Cu2GaVSe4 (space group I-4) by PBEsol → volume 21.4 Å³/atom
AuCu5Sn6 (space group C2/m), +0.5% uniaxial strain along [100] by SevenNet-l3i5 (machine-learned potential) → volume 20.1 Å³/atom
GeWS<sub>3</sub>Se (space group P3m1, no. 156) by rev-vdW-DF2 → volume 19.7 Å³/atom
ordered AlSb<sub>0.25</sub>As<sub>0.75</sub> (space group P-43m, no. 215) by PBEsol → volume 24.4 Å³/atom
Al<sub>2</sub>GaB<sub>3</sub>N<sub>6</sub> (space group Cm, no. 8), -0.75% uniaxial strain parallel to [010] by vdW-DF-C09 → volume 8.9 Å³/atom
Sn<sub>3</sub>Si<sub>4</sub>C<sub>5</sub>Ge<sub>2</sub> (space group Cm, no. 8), pressurized to 4.5 GPa by r2SCAN → volume 14.6 Å³/atom
In<sub>3</sub>Ag<sub>5</sub>Cu<sub>2</sub> (space group Pm, no. 6), pressurized to 6 GPa by WC → volume 17.2 Å³/atom
CuAu-ordered GaSb<sub>0.5</sub>As<sub>0.5</sub>, under biaxial strain of -0.5% in the (001) plane by PBE → volume 26.7 Å³/atom
Mn<sub>6</sub>VLuO<sub>12</sub> (space group C2/m, no. 12) by PBE+U → volume 10.7 Å³/atom
CuSbBr4 (space group P2/m), at 1 GPa by PBE → volume 29.0 Å³/atom
PbC (space group R-3m) by PBEsol → volume 20.8 Å³/atom
GaAlN2 (space group R-3m), at 12 GPa by PBE → volume 8.7 Å³/atom